DFT results

optPBE-vdW gives rhombohedral Sc₃In₂Al₂N₇ (R3̄m, No. 166) a theoretical max. energy gap near EF of 0.750 eV and a theoretical HOMO-LUMO gap of 0.750 eV.
DFT-HSE06 gives a neutral Ge-on-As antisite in Fr2GeAs2 (C2/c) (30-atom cell) a theoretical max. energy gap near EF of 0.926 eV, a theoretical HOMO-LUMO gap of 0.926 eV, a total magnetization of the cell of 1 μ_B and a largest local magnetic moment (spin contribution) of 0.285 μ_B.
optPBE-vdW gives Y substituting for Sr (site 3 of 3) in SrSiO3 (P-1) (1 in 6) (remark: doubtful: the moment doesn't fit the electron count, so bands are partly filled on this k-mesh) a theoretical max. energy gap near EF of 3.973 eV and a theoretical HOMO-LUMO gap of 0.000 eV.
GW (G0W0 from PBE) gives iodine incorporated on the bromine sublattice (site 1 of 2) in rhombohedral Ag₂SnGeBr₆ (R3, No. 146) (1-in-18 replacement) a theoretical max. energy gap near EF of 3.592 eV and a theoretical HOMO-LUMO gap of 3.592 eV.
DFT-HSE06 gives orthorhombic CsMgAgS₂ (Cmme, No. 67) a theoretical max. energy gap near EF of 3.363 eV and a theoretical HOMO-LUMO gap of 3.363 eV.
DD-PBE0 gives a neutral oxygen-site vacancy (site 1 of 3) in orthorhombic BaSrGa₄O₈ (Imm2, No. 44) (28 atoms per supercell) a theoretical max. energy gap near EF of 5.267 eV and a theoretical HOMO-LUMO gap of 5.267 eV.
rev-vdW-DF2 gives Br substituting for C in Sc4C3 (I-43d) (1 in 12) (remark: doubtful: a missing or small moment may come from starting with too little spin, or none) a theoretical max. energy gap near EF of 0.390 eV.
DFT-HSE06 predicts that nickel incorporated on the silicon sublattice (site 2 of 2) in 4H-SiC (P6₃mc, No. 186) (1-in-16 replacement) has a theoretical max. energy gap near EF of 0.516 eV and a theoretical HOMO-LUMO gap of 0.000 eV. Measurements on undoped SiC (4H, P63mc) find a band gap of 3.26 eV (below 5 K).